Hf5N8Si (R-3m, no. 166) by HSE06@PBE -> theoretical band gap 2.24 eV